## hexagonal Pb3 Sn1 Zr5 (101̄0) in P6₃/mcm, #193
r2SCAN meta-GGA results
H₂ adsorption energy ΔE_ads in the molecular state from r2SCAN: -0.28 eV

## orthorhombic B1 Ca1 Ga1 O4 in Ccc2, #37, gap: HSE06, wavelength: 589, thickness: 500
r2SCAN with independent particles and HSE06's gap, at 589 nm results
index of refraction at λ = 589 nm (if hν is below the direct bandgap): 1.64
Δn at 589 nm (for hν < direct Eg): 0.030

## Ni2GeSi in P21/m, interstitial Cl
r2SCAN meta-GGA results
V(host + one Cl atom) − V(host): 30.5 Å³
ΔM_tot of the cell on adding one Cl atom: 0.00 μB

## orthorhombic As4 Ca3 Pd4 in Immm, #71
r2SCAN meta-GGA results
volume per atom: 19.0 Å3/atom

## hexagonal Ge1 N2 Ti3 in P6₃/mmc, #194
r2SCAN meta-GGA results
bulk modulus B: 210 GPa

## tetragonal Al3 Nb2 in I4/mmm, #139
r2SCAN meta-GGA results
theoretical density: 5.34 g/cm³
energy relative to the most stable decomposition products: 206 meV/atom
crystal binding energy relative to isolated atoms: 4.95 eV per atom
density of states at the Fermi level: 0.83 per eV per atom

## w-indium nitride (112̄0)
r2SCAN+rVV10 results
specific surface energy: 1.72 J/m²

## orthorhombic Ge5 Ni3 Sc2 in Cmc2₁, #36
r2SCAN meta-GGA results
total magnetic moment per atom: 0.00 μB per atom